First-principles data

At the r²SCAN level, the barium zinc germanide BaZn<sub>2</sub>Ge<sub>2</sub> (I4/mmm) shows a real dielectric function ε<sub>1</sub>(633 nm) of 5.5 and an ε″(633 nm) of 24. According to r²SCAN shifted to the HSE06 gap, the potassium sodium americium fluoride KNaAmF<sub>6</sub> (P-1) has a principal refractive index at 589 nm (5° from b) of 1.56, a refractive index at 48° from [001] at a wavelength of 589 nm of 1.59 and a refractive index at 42° from [001] at a wavelength of 589 nm of 1.61. At the r²SCAN+rVV10 level, B<sub>8</sub>P<sub>4</sub>Br<sub>6</sub> (P-1) shows an atomic volume of 23.6 A^3/atom. At the r²SCAN + SOC level, C<sub>13</sub>H<sub>16</sub>O<sub>2</sub> (P2<sub>1</sub>) shows a band gap E<sub>g</sub> including spin-orbit coupling (r2SCAN) of 3.10 eV. According to r²SCAN, BaSr<sub>2</sub>CaZn intermetallic (P4/mmm) has an unscreened intraband plasma energy of 2.16 eV, a position of the lowest plasmon resonance of 3.99 eV, an energy width of the transparent range above the plasmon of 0.00 eV, a quasi-static Q<sub>LSPR</sub> (−ε<sub>1</sub>/ε<sub>2</sub>) at 633 nm of 0.78, a total solar absorptance of an opaque surface of 39 % and a VLT (10 nm film) of 53 %. At the r²SCAN level, PtGa intermetallic (P6<sub>3</sub>/mmc) shows an interband contribution to ε<sub>2</sub> at 0.5 eV of 28, an interband contribution to ε<sub>2</sub> at 0.75 eV of 6.4, an interband contribution to ε<sub>2</sub> at 1 eV of 4.7, an interband contribution to ε<sub>2</sub> at 1.25 eV of 5.7, an interband contribution to ε<sub>2</sub> at 1.5 eV of 9.3 and an interband contribution to ε<sub>2</sub> at 2 eV of 16. According to r²SCAN+rVV10, CsKPH (P3m1) has an electric field gradient V<sub>zz</sub> at Cs of -1.98 ×10²¹ V/m², an EFG asymmetry parameter η at the Cs site of 0.00, a magnitude of e²qQ/h at the Cs site of 0.165 MHz, a highest nuclear quadrupole resonance frequency of cesium of 0.035 MHz, an electric field gradient V<sub>zz</sub> at K of 4.51 ×10²¹ V/m² and an EFG asymmetry parameter η at the K site of 0.00. At the r²SCAN level, TaCoPd intermetallic (C2/m) shows an atomic volume of 14.5 A^3/atom. According to r²SCAN+U, BaCr<sub>2</sub>(SeO<sub>3</sub>)<sub>4</sub> (P-1) has a number of 5p electrons per barium atom in filled states of 5.9, a normalized first moment of the occupied Ba 5p projected density of states about the VBM of -10.93 eV, a number of 3d electrons per chromium atom in filled states of 4.1, a normalized first moment of the occupied Cr 3d projected density of states about the VBM of -2.05 eV, a number of 4p electrons per selenium atom in filled states of 2.1 and a normalized first moment of the occupied Se 4p projected density of states about the VBM of -5.31 eV. According to r²SCAN+rVV10, C3H3NO2S2 (P21/c) has an energy above the ground-state hull of 550 meV/atom, a cohesive energy per atom of 4.27 eV atom⁻¹ and a ρ of 1.92 g/cm3. According to HSE06, PtSnP (P21/c) has a computed electronic band gap of 0.11 eV. At the r²SCAN+rVV10 level, La<sub>6</sub>P<sub>3</sub>TeSe<sub>2</sub> (C2/m) shows an electric field gradient V<sub>zz</sub> at Te of 0.98 ×10²¹ V/m², an EFG asymmetry parameter η at the Te site of 0.99, an electric field gradient V<sub>zz</sub> at Se of -0.22 ×10²¹ V/m² and an EFG asymmetry parameter η at the Se site of 0.79. According to r²SCAN, Y<sub>3</sub>Sc<sub>7</sub>Pt<sub>4</sub> intermetallic (C2/m) has a formation energy of -0.83 eV atom⁻¹. According to r²SCAN, Ba<sub>2</sub>Pt<sub>2</sub>Ga intermetallic (C2/c) has a K<sub>0</sub> of 61 GPa. According to r²SCAN, the calcium hafnium niobium arsenide Ca<sub>2</sub>HfNbAs<sub>4</sub> (P2/m) has a total DOS at the Fermi energy calculated with SOC of 0.38 per eV per atom. According to r²SCAN, the titanium tin nitride Ti<sub>5</sub>Sn<sub>3</sub>N (P6<sub>3</sub>/mcm) has a computed electronic band gap of 0.00 eV. According to r²SCAN+rVV10 shifted to the HSE06 gap, the calcium aluminum chloride CaAl<sub>2</sub>Cl<sub>8</sub> (I4<sub>1</sub>/acd) has an energy at which direct absorption first reaches 1 per micrometre of 7.30 eV, a computed absorption onset energy minus bandgap of 0.37 eV, an energy at which direct absorption first reaches 10 per micrometre of 7.55 eV, an absorption coefficient at 589 nm from direct transitions of 0.00 per μm and a theoretical maximum power conversion efficiency of a 0.5 μm thick solar cell from direct absorption of 0.0 %. At the r²SCAN+rVV10 level, C<sub>26</sub>H<sub>30</sub>N<sub>2</sub>NiO<sub>4</sub>P<sub>2</sub>S<sub>4</sub> (P-1) shows a shortest H–C distance of 1.08 Å, a shortest N–C distance of 1.34 Å, a shortest C–O distance of 1.35 Å, a shortest C–C distance of 1.38 Å, a shortest P–O distance of 1.61 Å and a shortest P–S distance of 1.99 Å. According to r²SCAN+rVV10, C<sub>6</sub>H<sub>4</sub>CdN<sub>6</sub>O<sub>8</sub>Pb<sub>2</sub> (C2/c) has a shortest O–H distance of 0.98 Å, a shortest N–H distance of 1.03 Å, a shortest C–O distance of 1.25 Å, a shortest C–N distance of 1.34 Å, a shortest Cd–O distance of 2.24 Å and a shortest Pb–O distance of 2.33 Å. According to r²SCAN+rVV10, ReNClF5 (P21/m) has a conduction-band density-of-states effective mass of 28 m₀, a CB effective density of states at 300 K of 3.7e+21 cm⁻³, a splitting between the lowest and second-lowest conduction bands of 0.00 eV, an effective mass of a hole (m*<sub>h</sub>) of 5.4 m₀, a density of states effective mass of holes of 8.3 m₀ and a N<sub>V</sub> (300 K) of 6e+20 cm⁻³. At the r²SCAN level, Nd<sub>2</sub>TeO<sub>6</sub> (P2<sub>1</sub>2<sub>1</sub>2<sub>1</sub>) (remark: 4f levels left out) shows a linear pressure coefficient of E<sub>g</sub> of 42.9 meV/GPa, a computed band gap volume deformation potential of -5.51 eV, a computed direct-gap volume deformation potential a<sub>V</sub> of -5.82 eV and an inverse volume compressibility of 128 GPa. At the r²SCAN+rVV10 level, the sodium calcium ruthenium chloride NaCaRuCl<sub>6</sub> (P-31c) shows an atomic volume of 24.2 A^3/atom. At the HSE06 level, Fr<sub>2</sub>NbBr<sub>4</sub>Cl<sub>2</sub> (I4/mmm) shows a largest absolute integrated magnetization in any Nb atomic sphere of 0.63 μB. At the r²SCAN+U level, the magnesium zinc cobalt oxide Mg<sub>6</sub>ZnCoO<sub>8</sub> (P4/mmm) shows a G of 119 GPa, a Young modulus of 291 GPa, a Poisson ratio (ν) of 0.22, a ρ of 4.39 g/cm3, an inverse volume compressibility of 173 GPa and a universal anisotropy index A^U of 0.15.